Task: estimate the r2SCAN ΔSCF on r2SCAN+rVV10 geometries result for a C atom (in C6H19N3Sn; bonded to 3 H and N; one of 6 alike) of reacted Sn(NMe2)4 (split into C6H19N3Sn (with H from the slab, on Si) and C2H6N (on Si)) on dimerized Si(100) (2×1) fully covered by OH/H pairs, one per dimer, with the OH groups in line along one side of the row (coverage 0.85 × 10¹⁴ cm⁻²) (remark: its lab check passed, but had no case like this; other products may be lower).
Answer: core-level C 1s binding energy (from the vacuum level of the adsorbate-free surface, calibrated to one measured line) 290.53 eV

Task: estimate the ωB97M-V/SMD//B3LYP-D4 with no outer waters result for the aqueous NO3⁻ ion (singlet; ligand, in any protonation state: nitrate).
Answer: intrinsic atomic orbital charge on the most negative donor atom -0.60 e

Q: What does PBEsol + Landauer transport give for the Nb (bcc)/Cu (fcc) heterojunction with (110)/(111) interface planes (stack given from the bottom upwards, 10:14 matched surface cells, coherency strain up to 1.6%, azimuthal misorientation 9° between successive crystals' close-packed rows) (remark: the same calculation in r2SCAN missed its lab check; an idealized interface)?
A: The specific resistance is 0.687 fΩ m², the mean electron reflection probability (incident from the lower Nb) is 62.1 %, the mean electron reflection probability (incident from the upper Cu) is 36.0 % and the Landauer conductance per area is 0.7138 ×10¹⁵ S/m².

Task: estimate the TASK on r2SCAN geometries result for heavily iodine-doped ZnO (P63mc, 6.25% of the oxygen replaced, 2.6×10²¹ dopant atoms/cm³) (without spin-orbit coupling, periodic arrangement of neutral dopant atoms, undoped bulk r2SCAN cell dimensions) (remark: not checked against measurements).
Answer: shift on doping of the lowest level into which the valence band edge splits -0.175 eV, spectral weight of the lowest level into which the valence band edge splits 13 %, shift on doping of the second-lowest level into which the valence band edge splits 0.119 eV and spectral weight of the second-lowest level into which the valence band edge splits 65 %

Task: estimate the r2SCAN+rVV10 result for (dimethylamino)trimethylsilane adsorbed on bare TiC(100) (1.21 nm² cell).
Answer: change in the cell's dipole moment on adsorption (positive if its positive end points outward) 0.53 e Å, change in work function on adsorption -0.77 eV, zero-point correction to the adsorption energy 0.06 eV and harmonic entropy of adsorption (250 °C, 1 bar) -211 J/(mol K)

Task: estimate the ωB97M-V/SMD//B3LYP-D4 result for the second intermediate in the aqueous cleavage of the Ge-O bond of Ge(OH)3-OH by H3PO4 (3 further explicit waters, etchant at 1 mol/L, associative path; at this point: adduct).
Answer: Ge-O Wiberg bond order (bond to the leaving group) 0.33, intrinsic atomic orbital charge on the central Ge 1.76 e and intrinsic atomic orbital charge on the leaving O -0.70 e

Task: estimate the DFT (r2SCAN) result for wurtzite ZnO ((0001) film at +2% biaxial strain) (remark: not checked against measurements).
Answer: lattice constant a 3.300 Å and lattice constant c 5.098 Å

Q: What does HSE06 on r2SCAN geometries give for the metal atom (of those within 4 Å) whose 1s level changes most at interstitial H (charge +1) in non-crystalline InGaZnO4 formed by cooling at 3 kelvin per picosecond (remark: such values missed their lab check; a learned potential made the glass; most sites include a lasting rearrangement of the glass)?
A: The size of the quadrupole coupling C_Q of ⁶⁷Zn (mean over 6 sites where that is Zn) is 26.4 MHz, the size of the quadrupole coupling C_Q of ⁶⁷Zn (lowest of 6 sites where that is Zn) is 17.3 MHz, the size of the quadrupole coupling C_Q of ⁶⁷Zn (highest of 6 sites where that is Zn) is 44.2 MHz and the scatter (1σ) of the size of the quadrupole coupling C_Q of ⁶⁷Zn (over 6 sites where that is Zn) is 9.6 MHz.

Q: What does r2SCAN+rVV10 on rev-vdW-DF2 geometries give for an ordered monolayer of the thiol C8H18S (R-SH → RS* + H*, R = octyl, H* on a surface anion) on bare (-111) surface of the monoclinic polymorph of HfO2 (remark: not checked against measurements; a small difference, which magnifies errors; at one density or more, protons moved, so the layer isn't quite the equation's product)?
A: The reaction energy per added molecule (on going from 2.29 to 4.58 per nm², negative if favourable) is -1.4 eV.

Task: estimate the HSE06 (relaxed in HSE06) result for an O vacancy in amorphous In-Ga oxide (In:Ga = 1:1) (180-atom sample no. 3, Fermi level at the conduction band minimum, against ½O2) (remark: a learned potential made the glass; not checked against measurements; corrected for the glass's own relaxation).
Answer: formation energy at the most stable site (charge +2) 1.84 eV

Task: estimate the r2SCAN-D4/SMD//B3LYP-D4 result for the breaking of the germanium–oxygen bond of Ge(OH)3-OSiH3, a cluster mimicking the oxide formed from SiGe, by the Cl⁻ ion in water (extra explicit waters: 3, etchant: 1 M, mechanism: associative) (remark: this method missed its lab check).
Answer: Gibbs energy of the reactant complex relative to the separated reactants (25 °C) -0.3 kJ/mol, Gibbs energy of the first transition state relative to the separated reactants (Ge-Cl forms, 25 °C) 28.7 kJ/mol, Gibbs energy of the intermediate relative to the separated reactants (adduct, 25 °C) 23.0 kJ/mol, Gibbs energy of the second transition state relative to the separated reactants (Ge-O breaks, 25 °C) 67.1 kJ/mol and Gibbs energy of the product complex relative to the separated reactants (25 °C) 29.0 kJ/mol

Task: estimate the PBEsol on r2SCAN geometries result for Ca on Ag's site at the top of the slip by 1/6[11-2] on (111) in Ag [Fm-3m, cubic] (remark: not checked against measurements).
Answer: segregation energy (on the site nearest the fault plane, negative if bound) -0.093 eV

Q: What does transition-state theory on rev-vdW-DF2 on r2SCAN+rVV10 geometries give for one N2 molecule in amorphous HfSiO4 (remark: not checked against measurements; a learned potential made the glass; uncertain by an order of magnitude or more; a real film may be far more permeable; in some cells what the saddle joins is unconfirmed, or the top is approximate, as no saddle converged)?
A: The log10 of the permeability in mol/(m s Pa) (dilute gas, 25 °C, median over 5 cells) is -48.8, the log10 of the permeability in mol/(m s Pa) (dilute gas, 200 °C, median over 5 cells) is -36.4, the log10 of the permeability in mol/(m s Pa) (dilute gas, 400 °C, median over 5 cells) is -29.9 and the log10 of the permeability in mol/(m s Pa) (dilute gas, 900 °C, median over 5 cells) is -23.3.

Task: estimate the optB88-vdW//rev-vdW-DF2 result for the conversion of adsorbed WBr5 and adsorbed SiI3 into adsorbed WBr4 and adsorbed SiBrI3 on Si-terminated tetragonal WSi2(112) (remark: the same calculation in rev-vdW-DF2 missed its lab check; only an estimate, as no saddle converged).
Answer: activation barrier from the separately adsorbed reactants 0.85 eV

Q: What does RPBE ΔSCF on r2SCAN+rVV10 geometries give for a C atom (bonded to 2 H and 2 C; one of 4 alike) of gaseous (1,5-cyclooctadiene)dimethylplatinum (PtMe2(cod)) (gas phase, single molecule) (remark: its lab check passed, but lacked some of these elements)?
A: The core-level C 1s binding energy (from the vacuum level, calibrated to one measured line) is 290.56 eV and the core-level C 1s binding-energy shift (relative to C bonded to 4 H in gaseous CH4) is -0.28 eV.

Q: What does scalar-relativistic r2SCAN give for the Sn–La pair (neutral atoms, isolated) (lowest state found, positive when the dipole vector (− to +) points toward La)?
A: The dipole moment (0.8 Å apart) is -1.37 D, the dipole moment (0.9 Å apart) is 0.47 D, the dipole moment (1 Å apart) is 1.94 D, the dipole moment (1.1 Å apart) is 3.70 D, the dipole moment (1.2 Å apart) is 5.00 D and the dipole moment (1.3 Å apart) is 5.95 D.

Task: estimate the r2SCAN+rVV10 result for one H2O molecule in amorphous HfAl2O5 network (guest at the saddle point, in the migration bottleneck of one glass model, centred 1.72 Å from the nearest atom before gas insertion, tightest contact H to O 1.45 Å) (remark: a learned potential made the glass; bonds of the glass change; for the intact gas, which may also react with the glass; the gas reacts beyond the saddle).
Answer: Bader charge of the molecule -0.08 e, longest bond length in the molecule 1.035 Å, largest displacement of an atom of the glass 0.74 Å and strain energy of the glass 1.72 eV

Task: estimate the DLPNO-CCSD(T)/CBS//B3LYP-D4 plus ωB97M-V/SMD solvation with no outer waters result for the aqueous equilibrium [B(HO2)(OH)3]⁻ + H2O2 ⇌ [B(HO2)2(OH)2]⁻ + H2O (ligand, in any protonation state: peroxide) (remark: not checked against measurements, and ωB97M-V/SMD's mean absolute error on binding constants is 8.1 log units).
Answer: log10 of the equilibrium constant at 25 °C 1.2

Q: What does HSE06 on r2SCAN+rVV10 geometries give for polar orthorhombic Hf0.5Zr0.5O2 (space group 29) with cation-site Ca at 3.12% and compensating O vacancies on 1.56% of the O sublattice (-2% biaxially strained (001) film, disorder represented by a single Zr16Hf15CaO63 SQS, concerted polarization flip via Pbcm as the oxygens pass between cations from one side of their plane to the other) (remark: not checked against measurements)?
A: The switching barrier is 157.4 meV per formula unit.

Q: What does ωB97M-V//ωB97X-D3(BJ) give for the gas-phase dissociation Se(SiH3)⁺ → Se + SiH3⁺ (remark: not checked against measurements)?
A: The dissociation energy at 0 K is 2.08 eV.

Task: estimate the B2GP-PLYP-D3(BJ)//ωB97X-D3(BJ) result for the gas-phase dissociative electron attachment e⁻ + SiH2(NHMe2) → SiH2⁻ + HNMe2 (remark: not checked against measurements).
Answer: thermochemical threshold energy at 0 K 0.39 eV

Task: estimate the r2SCAN+rVV10 result for the reaction In (adatom) + Ga (top layer) → In (top layer) + Ga (adatom) (incorporation of an adatom) on GaAs(110) clean surface (lateral cell area of 1.35 nm²).
Answer: mean length of the In atom's bonds to the host (as an adatom) 3.02 Å and mean length of the In atom's bonds to the host (in the top layer) 2.59 Å

Task: estimate the CCSD(T)//ωB97X-D3(BJ) result for the formation of PtH(CH3)2(OH) from Pt(CH3)2 and H2O by gas-phase oxidative addition (remark: the same calculation in ωB97M-V missed its lab check on activation energies; its basis overbinds saddles with such heavy atoms, so the barrier is probably too low).
Answer: activation enthalpy at 298 K (from separated reactants, singlet path) 67.7 kJ/mol

Q: What does ωB97M-V//ωB97X-D3(BJ) give for the pre-reactive complex for gas-phase ligand exchange between InCl3 and Zn(C2H5)2 to form In(C2H5)Cl2 and Zn(C2H5)Cl (multiplicity = 1) (remark: not checked against measurements)?
A: The enthalpy at 298 K relative to the separated reactants is -38.8 kJ/mol.

Q: What does DFT (PBEsol) give for scandium-doped wurtzite AlN (41.7% of cation sites) (biaxially strained (-3%) (0001) film, single Al28Sc20N48 SQS, coherent polarization reversal through the layered hexagonal phase) (remark: not checked against measurements)?
A: The switching barrier is 337.2 meV per formula unit and the energy of the reversed state relative to the start, with the dopants left in place is -2.4 meV per formula unit.

Task: estimate the transition-state theory on PBEsol result for a single Mo adatom on the Pd(111) surface (remark: the same calculation in r2SCAN+rVV10 missed its lab check on barriers; functionals disagree on its spin).
Answer: rate per path of hopping in the easiest direction (25 °C) 8e+10 s⁻¹ and rate per path of hopping in the easiest direction (100 °C) 1.8e+11 s⁻¹

Q: What does RPBE//r2SCAN+rVV10 give for the etch step *AuBr + *Br → AuBr2(g) (the Au is an adatom, and takes Br from the terrace) on Au(111) with 0.9 Br per nm² on its terrace (1.16 nm² cell) (remark: not checked against measurements; a higher saddle may lie on the way)?
A: The activation barrier is 0.02 eV and the reverse barrier (from the adsorbed products) is 0.61 eV.

Q: What does r2SCAN + defect scattering theory give for a Si vacancy defect in Pt2Si [I4/mmm, tetragonal] (remark: not checked against measurements; spin-orbit coupling would change it)?
A: The residual resistivity in the dilute limit (averaged over directions) is 5.31 μΩ cm per at.%, the residual resistivity in the dilute limit (along a) is 6.27 μΩ cm per at.% and the residual resistivity in the dilute limit (along c) is 3.39 μΩ cm per at.%.

Q: What does HSE06 ΔSCF on r2SCAN+rVV10 geometries give for a C atom (in C10H14IrO4; bonded to H and 2 C; C-C 1.40 Å) of the adsorbed product of the step O-H* + Ir(acac)3 → O-Ir(acac)2* + Hacac on hydroxylated α-Al2O3(0001) surface with 15.3 bridging OH groups per nm² (coverage 0.73 × 10¹⁴ cm⁻²) (remark: its lab check passed, but had no case like this; the product may have lower forms)?
A: The core-level C 1s binding energy (from the vacuum level of the adsorbate-free surface, calibrated to one measured line) is 288.68 eV.

Q: What does r2SCAN-D4//PBE0-D3(BJ) give for the gas-phase reaction GaBr3(py) → GaBr3 + pyridine (py: pyridine) (remark: this method missed its lab check)?
A: The bond dissociation enthalpy at 298 K is 134.6 kJ/mol.

Q: What does DFT (r2SCAN) give for an O atom (bonded to 3 Ga; 3.43 Å from the defect) at interstitial H (charge -1; as H on metal; nearest metals Ga at 1.6 Å, Ga at 2.4 Å, Ga at 2.9 Å, Ga at 3.0 Å and Zn at 3.1 Å) in amorphous Ga-Zn mixed oxide with a molar Ga-to-Zn ratio of 5:1 (remark: such values missed their lab check; a learned potential made the glass; usually not the lowest form at this charge)?
A: The quadrupole coupling C_Q of ¹⁷O is 5.73 MHz and the field-gradient asymmetry η is 0.36.

Task: estimate the r2SCAN + Boltzmann transport result for Mg2Rh [I4/mmm, tetragonal] (remark: this method missed its lab check).
Answer: electron mean free path at 295 K, as ρλ over the phonon-limited resistivity (along a) 22.0 nm, electron mean free path at 295 K, as ρλ over the phonon-limited resistivity (along c) 22.3 nm, current-weighted electron mean free path at 295 K (along a) 23.4 nm and current-weighted electron mean free path at 295 K (along c) 23.5 nm